Computed values

## intermetallic Nb4V2Cu3Au (Amm2)
r2SCAN+SOC results
remark: doubtful: it includes the strain energy of another functional's geometry
alloy formation enthalpy from the I4/mmm parent compounds Nb2VAu2 and Nb2VCu2: -5.505 meV atom⁻¹